Simulation summary

Q: What does HSE06-D3(BJ)//r2SCAN+rVV10 give for the reaction O-H* + Mo(PhEt)2 → O-Mo(PhEt)(PhEt·H)* (Mo(PhEt)2 = bis(ethylbenzene)molybdenum) at a full inhibitor layer of trimethoxy(propyl)silane (bound by Si(nPr)(OMe)3 + H* → SiC5H13O2* + CH4O; 2.8 per nm²) on a-SiO<sub>2</sub> (4.1 OH/nm²) (1.45 nm² supercell) (remark: not checked against measurements; an unconfirmed saddle; one patch of a glass that a learned potential made; the slab has a lower form)?
A: The apparent activation energy relative to the separated reactants is 3.74 eV, the E<sub>a</sub> from the adsorbed state is 4.46 eV and the transition-state energy difference between the inhibited and uninhibited surfaces (inhibited − uninhibited, each at its best site) is 3.83 eV.

Q: What does r2SCAN+rVV10 give for the reaction HfCp2Me2 → Hf(C5H5)2Me* + Me* (HfCp2Me2 = bis(cyclopentadienyl)dimethylhafnium) at a full inhibitor layer of butanal (bound by butanal → C4H7O* + ½ H2; 4.0 per nm²) on bare tungsten(110) (1.48 nm² supercell) (remark: not checked against measurements; other bonds change too; the inhibitors move aside, over an unknown barrier; the top may be a constrained point on the way into the layer)?
A: The apparent activation energy relative to the separated reactants is -0.29 eV and the transition-state energy difference between the inhibited and uninhibited surfaces (inhibited − uninhibited, each at its best site) is 2.11 eV.

Task: estimate the r2SCAN+rVV10 result for the reaction [C6H5N]H* + SiH2(NEt2)2 → [C6H5N]SiH2(NEt2)* + HNEt2 (SiH2(NEt2)2 = bis(diethylamino)silane) at a full inhibitor layer of aniline (bound by aniline → C6H6N* + ½ H2; 2.6 per nm²) on bare molybdenum(110) (1.54 nm² supercell) (remark: not checked against measurements; an unconfirmed saddle).
Answer: apparent activation energy relative to the separated reactants 0.89 eV and E<sub>a</sub> from the adsorbed state 1.68 eV

Task: estimate the rev-vdW-DF2//r2SCAN+rVV10 result for the reaction Hf(OiPr)4 → Hf(OiPr)3* + OiPr* (Hf(OiPr)4 = tetraisopropoxohafnium) on wz-CoO(0001) with 5.7 bridging OH nm⁻², as a model of the native oxide on cobalt (1.40 nm² supercell) (remark: r2SCAN+rVV10 missed its lab check on barriers; the saddle may be that of another motion; this method nearly closes the oxide's gap).
Answer: apparent activation energy relative to the separated reactants -1.54 eV

Q: What does ωB97M-V//r2SCAN+rVV10 give for the reaction Ru(tmm)(CO)3 → Ru(tmm)(CO)2* + CO (Ru(tmm)(CO)3 = tricarbonyl(trimethylenemethane)ruthenium) at a full inhibitor layer of bis(dimethylamino)dimethylsilane (bound by SiMe2(NMe2)2 + H* → SiC4H12N* + C2H7N; 2.0 per nm²), less one molecule per cell, on β-Si<sub>3</sub>N<sub>4</sub>(0001) with mixed OH/NH termination (6.0 and 6.0 groups per nm², respectively) (1.50 nm² supercell) (remark: not checked against measurements; the reference layer relaxed to a lower form; the slab has a lower form)?
A: The apparent activation energy relative to the separated reactants is 0.80 eV, the E<sub>a</sub> from the adsorbed state is 1.56 eV, the transition-state energy difference between the inhibited and uninhibited surfaces (inhibited − uninhibited, each at its best site) is -0.24 eV, the final-state energy with products adsorbed, relative to reactants at infinite separation is 0.40 eV and the ΔE<sub>r</sub> for non-interacting reactants going to non-interacting products is 0.41 eV.

Task: estimate the rev-vdW-DF2//r2SCAN+rVV10 result for the reaction Hf(NMe2)4 → Hf(NMe2)3* + NMe2* (Hf(NMe2)4 = tetrakis(dimethylamido)hafnium) at a full inhibitor layer of methanesulfonic acid (bound by MeSO3H → CH3SO3* + ½ H2; 5.7 per nm²), less one molecule per cell, on bare ruthenium(0001) (1.57 nm² supercell) (remark: not checked against measurements; from a constrained structure, not a true saddle).
Answer: apparent activation energy relative to the separated reactants 3.82 eV, E<sub>a</sub> from the adsorbed state 4.96 eV and transition-state energy difference between the inhibited and uninhibited surfaces (inhibited − uninhibited, each at its best site) 6.38 eV

Task: estimate the r2SCAN+rVV10 result for the reaction [C5H6O2]H* + Hf(NMe2)4 → [C5H6O2]Hf(NMe2)3* + HNMe2 (Hf(NMe2)4 = tetrakis(dimethylamido)hafnium) at a full inhibitor layer of acetylacetone (enol) (bound by Hacac → C5H7O2* + ½ H2; 2.4 per nm²) on bare Pt(111) (1.67 nm² cell) (remark: not checked against measurements).
Answer: apparent activation energy relative to the separated reactants -0.79 eV, E<sub>a</sub> from the adsorbed state 0.08 eV, final-state energy with products adsorbed, relative to reactants at infinite separation -2.37 eV and ΔE<sub>r</sub> for non-interacting reactants going to non-interacting products -1.60 eV

Q: What does rev-vdW-DF2//r2SCAN+rVV10 give for the reaction O-H* + Ru(tmm)(CO)3 → O-Ru(CO)3(tmm·H)* (Ru(tmm)(CO)3 = tricarbonyl(trimethylenemethane)ruthenium) at a full inhibitor layer of (dimethylamino)trimethylsilane (bound by SiMe3(NMe2) + H* → SiC3H9* + C2H7N; 2.7 per nm²) on OH-terminated a-WO<sub>3</sub> (4.1 OH/nm²) as a model for tungsten native oxide (1.46 nm² supercell) (remark: not checked against measurements; a higher saddle may lie on the way; one patch of a glass that a learned potential made)?
A: The apparent activation energy relative to the separated reactants is 2.73 eV, the E<sub>a</sub> from the adsorbed state is 3.15 eV and the transition-state energy difference between the inhibited and uninhibited surfaces (inhibited − uninhibited, each at its best site) is 2.37 eV.

Q: What does rev-vdW-DF2 on r2SCAN+rVV10 geometries give for the reaction B-N + H2 → B-H + H-N of one molecule with one B-N bond in amorphous sp²-bonded BN (at one 1.45 Å bond picked as typical, with the attacked B bonded to 3 N, and the leaving N to 3 B at angles of 116° and 130° to the bond) (remark: barely checked against measurements; the glass is a bond-switching model; probably about 0.2 eV too low, to judge by coupled cluster on molecules; the attacked bond doesn't fully break)?
A: The E(TS) − E(free molecule) − E(empty glass) is 1.93 eV and the transition-state energy above the molecule's lowest state beside the bond is 0.67 eV.

Task: estimate the rev-vdW-DF2 on r2SCAN+rVV10 geometries result for the reaction Si-N + NH3 → Si-NH2 + H-N of one molecule with one Si-N bond in vitreous Hf<sub>2</sub>Si<sub>2</sub>O<sub>5</sub>N<sub>2</sub> (lowest-lying among such bonds considered) (remark: barely checked against measurements; a learned potential made the glass; probably about 0.2 eV too low, to judge by coupled cluster on molecules; the search is unsure in glasses with a metal; a higher saddle may lie on the way).
Answer: E(TS) − E(free molecule) − E(empty glass) -0.01 eV

Task: estimate the HSE06-D3(BJ)//r2SCAN+rVV10 result for the reaction [C4H9S]* + Ru(EtCp)2 → EtCp* + [C4H9S]Ru(EtCp)* (Ru(EtCp)2 = bis(ethylcyclopentadienyl)ruthenium) at a full inhibitor layer of butanethiol (bound by BuSH + OH* → C4H9S* + H2O; 3.0 per nm²), less one molecule per cell, on monoclinic ZrO<sub>2</sub>(-111), hydroxylated (4.5 bridging OH per nm²) (1.33 nm² supercell) (remark: not checked against measurements; from a constrained structure, not a true saddle).
Answer: apparent activation energy relative to the separated reactants 0.95 eV and E<sub>a</sub> from the adsorbed state 2.26 eV

Task: estimate the optB88-vdW//r2SCAN+rVV10 result for the reaction O-[C4H12NSi]* + MoCl5 → O-MoCl4* + [C4H12NSi]Cl at a full inhibitor layer of bis(dimethylamino)dimethylsilane (bound by SiMe2(NMe2)2 + H* → SiC4H12N* + C2H7N; 1.8 per nm²), less one molecule per cell, on a-Al<sub>2</sub>O<sub>3</sub> (7.2 OH/nm²) (1.11 nm² supercell) (remark: not checked against measurements; an unconfirmed saddle; one patch of a glass that a learned potential made; other bonds change too; the slab has a lower form).
Answer: apparent activation energy relative to the separated reactants -1.02 eV and E<sub>a</sub> from the adsorbed state 0.72 eV

Q: What does r2SCAN+rVV10 give for the reaction O-H* + Hf(MeCp)2Me(OMe) → O-Hf(MeCp)2Me* + MeOH (Hf(MeCp)2Me(OMe) = methoxo(methyl)bis(methylcyclopentadienyl)hafnium) at a full inhibitor layer of aniline (bound by aniline + OH* → C6H6N* + H2O; 4.2 per nm²), less one molecule per cell, on a-HfO<sub>2</sub> (6.7 OH/nm²) (1.19 nm² supercell) (remark: not checked against measurements; a surface atom is drawn up, over an unknown barrier; an unconfirmed saddle; one patch of a glass that a learned potential made)?
A: The apparent activation energy relative to the separated reactants is 1.27 eV, the E<sub>a</sub> from the adsorbed state is 2.18 eV and the transition-state energy difference between the inhibited and uninhibited surfaces (inhibited − uninhibited, each at its best site) is 1.98 eV.

Task: estimate the r2SCAN+rVV10 result for the reaction HfCl4 → HfCl3* + Cl* at a full inhibitor layer of pyridine (bound by pyridine → C5H4N* + ½ H2; 4.7 per nm²), less one molecule per cell, on bare copper(111) (1.48 nm² supercell) (remark: not checked against measurements; the inhibitors move aside, over an unknown barrier; the top may be a constrained point on the way into the layer).
Answer: apparent activation energy relative to the separated reactants -0.63 eV and transition-state energy difference between the inhibited and uninhibited surfaces (inhibited − uninhibited, each at its best site) 0.48 eV

Task: estimate the r2SCAN+rVV10 result for the reaction O-[C4H12NSi]* + MoO2Cl2 → O-MoOCl2(O[C4H12NSi])* at a full inhibitor layer of bis(dimethylamino)dimethylsilane (bound by SiMe2(NMe2)2 + H* → SiC4H12N* + C2H7N; 3.1 per nm²) on a-Ta<sub>2</sub>O<sub>5</sub> (4.7 OH/nm²) (1.27 nm² supercell) (remark: not checked against measurements; one patch of a glass that a learned potential made; the slab has a lower form).
Answer: apparent activation energy relative to the separated reactants 1.25 eV, E<sub>a</sub> from the adsorbed state 2.17 eV and final-state energy with products adsorbed, relative to reactants at infinite separation -0.17 eV

Q: What does r2SCAN+rVV10 give for the reaction Si-C + HF → Si-F + H-C of one molecule with one Si-C bond in hydrogenated amorphous silicon carbonitride (SiCN:H) with 39% H (modelled as Si36N22C28H54) (at one 1.89 Å bond picked for a low product, with the attacked Si bonded to 1 H, 1 N and 2 C, and the leaving C to 1 H and 3 Si at angles of 90°, 110° and 146° to the bond) (remark: barely checked against measurements; the glass is a bond-switching model; probably about 0.2 eV too low, to judge by coupled cluster on molecules)?
A: The E(TS) − E(free molecule) − E(empty glass) is 0.61 eV and the transition-state energy above the molecule's lowest state beside the bond is 0.99 eV.